Compound; Space group; Case; Theory; Remark; Result
Si; -; Pd interstitial defect, defect conc. 1E20/cm³, charge 0; r2SCAN + T-matrix and Boltzmann transport; "this method missed its lab check; rough, as an atom is too loosely held to be harmonic"; "loss of lattice thermal conductivity (LTC) at 300 K 63 %; increase in inverse thermal conductivity at 300 K 10 m K/kW"
Au adatom on bare InP(110); -; unreacted on the surface; rev-vdW-DF2; the same calculation in r2SCAN+rVV10 missed its lab check; E_bind vs. free atom (> 0 if bound) 2.37 eV
Cu substituting on the Si sublattice at the symmetric Σ9 (221)[1-10] tilt grain boundary in C1 (fluorite) CoSi2; -; Si substitutional site, 2.0 Å off the boundary plane, 1 solute/1.27 nm²; r2SCAN; not checked against measurements; solute binding energy relative to a substitutional site in bulk CoSi2, negative if bound -0.61 eV
gas-phase reaction SnCl4 + CH3CH2OH → Sn(CH3CH2O)Cl3 + HCl; -; -; PBE0-D3(BJ)//ωB97X-D3(BJ); -; reaction enthalpy ΔHr (298 K) 50.9 kJ mol⁻¹
wurtzite GaN; P63mc; Sn on Ga's site next to interstitial H, net spin 1 μB at charge +1 and 0 μB at charge 0, in a metastable form at charge +1; HSE06; "one charge is never the lowest (negative U); such energies were too low in their lab check"; "vertical PL energy, conduction band electron captured by the defect at q = +1 0.96 eV; E_opt (vertical), electron photoionization to the conduction band from charge 0 2.86 eV; classical (Franck-Condon) emission energy for radiative hole capture at charge 0 0.35 eV; E_opt (vertical), hole photoionization to the valence band from charge +1 2.25 eV"
c-In2O3; -; complex formed by O-site N and In-site Sn, charge +1, spin 1/2, on the In site with 6 O at a mean 2.18 Å, about C1 symmetry, nucleus: N with 1 Sn at 2.12 Å and 3 In at 2.17 to 2.51 Å, part of the defect and with the most spin; r2SCAN on HSE06 geometries; -; "¹⁴N quadrupole coupling constant e²qQ/h 4.78 MHz; spin-up minus spin-down electron count in the atom's Voronoi cell 0.802 electrons"
rutile (TiO2); -; Ti-site Ru, N↑ − N↓ equivalent to 2 μB at q = +2 and 3 μB at q = +1; HISS; "a lower electronic state was found; depends on the cell's size; such values missed their lab check"; emission linewidth at 0 K for electron capture by the +2 charge state 0.54 eV
one C atom replacing Si in the vicinity of the SiO2/4H-SiC(11-20) interface; -; on the 4H-SiC side, 3.8 Å from interface 1, site with 4 C nearest neighbors; HSE06; "one site in one model; shallow levels aren't counted"; stable net charge throughout the forbidden gap of the 4H polytype of SiC 0.00 e
GaSb (F-43m) with Te on 1.56% of the Sb sites (2.7×10²⁰ cm⁻³); -; periodic array of neutral dopants, at the undoped r2SCAN+rVV10 lattice, no spin-orbit coupling; r2SCAN; "not checked against measurements; the sampled k-points may miss some valleys"; EF − EC (undoped host with the same number of electrons in jellium) 0.422 eV
reaction Mo((CH3)3CN)2* → Mo((CH3)3CN)* + (CH3)3CN* on Mo/N-terminated β-Mo2N(001); -; -; optB88-vdW//rev-vdW-DF2; "the same calculation in rev-vdW-DF2 missed its lab check; the program warned about an electronic state"; intrinsic activation energy of the surface step, from the adsorbed reactant 1.71 eV
amorphous Zr2Al2O7; -; one Kr atom, at one cell's bottleneck, centred 0.98 Å from the nearest atom of the undisturbed glass, closest contact Kr to O 2.47 Å; r2SCAN on r2SCAN+rVV10 geometries; "not checked against measurements; a learned potential made the glass; bonds of the glass change; what the saddle joins is unconfirmed; the barrier is only a lower bound for its path; a lower path may be missing"; "energy barrier for permeation from the gas phase to the highest saddle point on the most favourable path through the glass 6.40 eV; migration energy Em (deepest site to the peak of the lowest-barrier path across the glass) 4.06 eV"
ZnInGaO4; R3m; Au on In's site, ordered model, charge +2, no free-carrier scattering, 1e20 defects/cm³; HSE06 (partly with r2SCAN force constants) + T-matrix and Boltzmann transport; "the same calculation in r2SCAN missed its lab check on dopants that give free carriers; the defect's scattering is probably a little low; the change in the bonds probably reaches beyond the atoms calculated; the real, disordered material conducts heat much less well"; lattice contribution to the thermal conductivity in the c direction at 300 K 15.2 W/m-K
C_O with added H near the a-SiO2/a-InGaZnO4 interface; -; z = 2.5 Å into amorphous InGaZnO4, with z = 0 at interface 2; HSE06; "one site in one model; one charge is only metastable; the glass itself may hold the carrier; includes a wider rearrangement of the stack; its depth differs with its charge; this method missed its lab check"; defect level (+1/0) above EV of a-InGaZnO4 3.24 eV
C-substituted t-phase HfO2 (space group P42/nmc), 3.12% of anion sites C, 3.12% of O sites vacant for charge compensation; -; no external stress, supercell composition Hf32C2O60; HSE06; "the same calculation in r2SCAN+rVV10 missed its lab check; the tetragonal cell is distorted, and is tetragonal only on average"; "εr^S (static, mean) 40.9; minimum principal value of the static relative permittivity tensor at fixed strain 21.9; intermediate principal value of the clamped static dielectric tensor 45.5; largest principal low-frequency dielectric constant, clamped (fixed strain) 55.4"
reaction 1/2 [Al(N(CH3)2)3]2(g) + 1/2 [Cu(Me-amd)]2(g) → Cu(s) + Al(N(CH3)2)2(Me-amd)(g) + CH3NCH2(g) + 1/2 H2(g); -; Me-amd: N,N'-dimethylacetamidinate; r2SCAN+rVV10//rev-vdW-DF2; this method missed its lab check, putting depositions too far uphill; "reaction energy (electronic) 0.57 eV; ΔrG at 200 °C, pi = 1 bar for every gas -0.98 eV; ΔrG at 300 °C, pi = 1 bar for every gas -1.26 eV; ΔrG at 400 °C, pi = 1 bar for every gas -1.54 eV"
transition state of the gas-phase oxygen transfer Ir(hfac)(CO)2 + N2O → IrO(hfac)(CO)2 + N2; -; "singlet path, step 1 of 2; hfac: hexafluoroacetylacetonate"; ωB97X-D3(BJ); -; "length of the N–O bond that is cleaved in the reaction 1.64 Å; Mayer bond order of the N–O bond broken in the reaction 0.54; r_Ir–O (bond formed during the reaction) 2.18 Å; Mayer bond order (MBO) of the Ir–O bond created during the reaction 0.54"
Ta4N5; I4/m; H trapped at a vacancy of N, the lowest of the inequivalent N sites, H next to 5 Ta; RPBE on rescaled r2SCAN geometries; not checked against measurements; "binding energy of interstitial hydrogen to the vacancy excluding ZPE (positive for attraction) 1.29 eV; vacancy trap binding energy for the hydrogen interstitial (attraction positive, r2SCAN ZPVE included) 1.44 eV"
Y-doped wurtzite AlN with Y on 8.33% of cation sites; -; film orientation (0001), biaxial strain 0%, one Al44Y4N48 SQS, switching path: uniform, via layered hexagonal; LDA; "the same calculation in r2SCAN+rVV10 missed its lab check; real films switch at far lower fields"; "ideal coercive field from the steepest point of the switching energy profile, forward 33.5 MV/cm; ideal coercive field from the steepest point of the switching energy profile, backward 33.5 MV/cm"
otherwise H-terminated Ge(001)-(2×1); -; "reaction BCl2* + H* → BCl* + HCl(g) (elimination from an adsorbed fragment; the group's Cl leaves with the other site's H, and its B atom bonds to that site) at the two atoms of one dimer (Ge-BCl2 and Ge-H), surface supercell of 2.56 nm²"; r2SCAN+rVV10; not checked against measurements; barrier height 2.40 eV
gaseous MnCp(CO)(PF3); -; name: carbonyl(cyclopentadienyl)(trifluorophosphine)manganese; ωB97M-V without VV10//ωB97X-D3(BJ); "not checked against measurements; a ground state's spin is unsure"; α_iso (static, electronic) 18.2 Å^3
SiH3CH3 adsorbed on the W-precovered (18.5 nm⁻²), Si-terminated (112) surface of tetragonal WSi2; -; A = 1.24 nm²; rev-vdW-DF2; "an adsorbed state may be short-lived; it may split as it lands; the layer is metastable"; "minimum adsorbate–surface Si–W distance 2.62 Å; minimum adsorbate–surface H–W distance 1.81 Å; d(C–H) in the adsorbate 1.10 Å; d(C–Si) in the adsorbate 1.89 Å; largest Si-H bond length inside the adsorbate 1.78 Å"
clean Ru(0001); -; band of the symmetric C-H stretch of CH3 bonded to three Ru (one mode per cell) at the reacting site before the step Me* → CH2* + H* (earlier: Me is adsorbed alone), simulation cell of 1.0 nm²; rev-vdW-DF2; not checked against measurements; absolute IR intensity A per cell (E-field perpendicular to the surface) 0.1 km/mol
amorphous In-Zn oxide (In:Zn = 5:1); -; O atom (neighbours In at 2.13 Å (which has 5 O), In at 2.14 Å (5 O), In at 2.25 Å (6 O), In at 2.37 Å (6 O)), defect-free, quenched sample 1, rearranged to a lower form, 1 eV broadening, energy scale calibrated to ZnO's measured peak; r2SCAN with a full core hole; "not checked against measurements; a learned potential made the glass"; "O K-edge absorption intensity at the top of peak 1 of 2 (as a cross section) 1.31 Mb; O K-edge XAS peak cross-section (peak 2 of 2) 0.69 Mb"
single W adatom on Al(111) with Cu in a quarter of its top layer; -; -; PBEsol; "not checked against measurements; a lower site may have been missed; the adatom is metastable, as it's lower once it enters or rearranges the surface; it may sink or react before it hops; the added element's arrangement is assumed"; adatom–substrate atom exchange barrier 0.072 eV